Computed values

Mg2Pt9Ni (P4/mmm), Li substituting for Mg, 1 in 8 | PBEsol+DMFT | largest lasting moment of a d shell in the paramagnet 0.383 μB | largest instantaneous moment of a d shell 1.054 μB
beta-molybdenum diboride (R3̄m), gallium at the molybdenum position (GaMo), substituted fraction x = 1/8 | r2SCAN | substitution energy 3.33 eV
tetragonal Ga₂GeBi (I4̄2d), (110) surface, 8.5 Å thick film | r2SCAN+SOC | density of states within about 0.2 eV of the Fermi level 0.121 states/eV per atom
tetragonal HfCu₂Si₂ (I4/mmm) | AM05 | density of states within about 0.4 eV of the Fermi level 0.273 states/eV per atom
SrAg2BiF8 (P-1), neutral Ag vacancy, 36-atom cell | HSE06 (remark: doubtful: the average over energy may be far from the value at the Fermi level itself, and can even change the other way) | density of states within about 0.4 eV of the Fermi level 0.354 states/eV per atom
orthorhombic Mg₂Y₃Au₃In (Amm2) | PBEsol (remark: without LO-TO splitting) | top optical phonon 267 cm⁻¹
4H-silver iodide (P6₃mc), sheet, N = 3 layers | rVV10 | hole mass (harmonic mean over directions) 0.473 m_e
trigonal RbK₂I₃ (P3̄m1), neutral missing iodine atom (VI) (next to 3 K and 3 Rb), 24-site supercell | MS0 | net spin moment of the cell 1 μB | largest spin moment on one atom 0.009 μB